DFT results

HSEsol gives Zn5CdSnO8 in Immm (remark: doubtful: it includes the strain energy of another functional's geometry) an enthalpy of mixing ΔH_mix from the Fm-3m end members Cd6SnO8 and Zn6SnO8 of 27.94 meV per atom.

DFT-HSE06 gives ZnCd5SnO8 in Immm (remark: doubtful: the cell and its end members may not have kept one structure) an enthalpy of mixing ΔH_mix from the Fm-3m end members Cd6SnO8 and Zn6SnO8 of 21.92 meV per atom.

DFT-HSE06 predicts that Zn4Cd2SnO8 in I4/mmm (remark: doubtful: the cell and its end members may not have kept one structure) has an enthalpy of mixing ΔH_mix from the Fm-3m end members Cd6SnO8 and Zn6SnO8 of 74.76 meV per atom.